Computed values

RbAgAsCl6 [C2, monoclinic]; GGA-PBEsol; lowest zone-center optical phonon frequency (negative if imaginary) 25.68 cm^-1
TeP2O6F2 [P-3], +1% biaxial strain in the (0001) plane; SevenNet-0+D3(BJ) (machine-learned potential); mean atomic volume 14.9 Å³ per atom
silver tetracyanoborate [P-43m, cubic], [001] axis strained uniaxially by -2%; LDA; energy difference ΔE with respect to the unstrained lattice 0.200 meV per atom; uniaxial tensile stress (negative in compression) -0.175 GPa
MgHg2Te3 [Cmc21]; LDA; ΔEf -0.35 eV atom⁻¹
LiZrPtGa [F-43m]; DD-PBE0; calculated energy band gap 1.63 eV
Z-phase TaCrN [P4/nmm, tetragonal]; HSE; electronic DOS in a window of about ±0.2 eV centered on the Fermi energy 0.269 states/eV per atom
KRbAsOF5 [Imm2, orthorhombic]; HSE; electron effective mass 0.72 m0
Cu-Pt compound CuPt [Pmma, orthorhombic]; EAM (force field); mean atomic volume 12.7 Å³ per atom
NaMg2AlTe4 (sodium magnesium aluminum telluride) [I-42m, tetragonal]; r²SCAN; calculated energy band gap 2.87 eV
Y3AlC (yttrium aluminum carbide) [Pm-3m, cubic]; GGA-PBEsol (remark: without LO-TO splitting); highest phonon wavenumber at q = 0 (without LO–TO splitting) 313 cm^-1
KMg4Sb3 (potassium magnesium antimonide) [P4/mmm, tetragonal]; GGA-PBEsol (remark: doubtful); static dielectric constant ε0 18.7
Ba3Sc2O6 (barium scandium oxide) [I4/mmm, tetragonal]; GGA-PBEsol; electron effective mass 1.09 m0
inverse Heusler Mn2RuSn [F-43m], on the lattice of Mn2FeSn; r²SCAN (remark: without LO-TO splitting); highest phonon wavenumber at q = 0 (without LO–TO splitting) 259 cm^-1
Hf-Pt-Zn compound Hf4PtZn [Cmmm, orthorhombic]; r²SCAN; mean atomic volume 19.4 Å³ per atom
ScNi6P4 (scandium nickel phosphide) [P-6m2, hexagonal]; r²SCAN; lattice constant a 6.551 Å; c-axis length 3.494 Å; ρ_calc 6.663 g/cm^3; mean NN distance 2.281 Å
γ-magnesium hydride, relaxed from the Pbcn phase; PBE0; calculated direct band gap 5.607 eV